Simulation summary

LaRh3Si2 (P6/mmm) / r2SCAN / E_form -1.1 eV atom⁻¹
SrNaCsI4 (Imma) / r2SCAN / theoretical energy band gap 4.0 eV
Eu2NBr2 (P-3m1) / PBE / maximum local magnetic moment 6.42 μB / saturation magnetization 1.09 T / magnitude of the spin polarisation P at the Fermi energy 100 % / min(E_non-FM) − E_FM 0.0 meV per magnetic atom
HfNiAc2O6 (P2_1/c) / r2SCAN / rigidity modulus 71 GPa / Young's modulus of elasticity 185 GPa